crystal; case; theory; remark; Ir 4f7/2 core-level binding energy (CLBE, Fermi-level reference, aligned to one measured peak) [eV]; ΔBE(Ir 4f7/2) vs. the substrate peak [eV]
Ir(111)-(2×2) with 0.25 ML of O in fcc sites; "surface Ir atom (bonded to 9 Ir, and to Br of the adsorbate; 1.2 Å below the adsorbate-free surface's top heavy atom; one of 4 alike) beside reacted SiBr4 (split into Br2Si (on Ir and O) and 2 × Br (on Ir)), surface coverage 0.98 nm⁻²"; RPBE ΔSCF on r²SCAN+rVV10 geometries; "its lab check passed, but had no case like this; other products may be lower"; 60.33; -0.48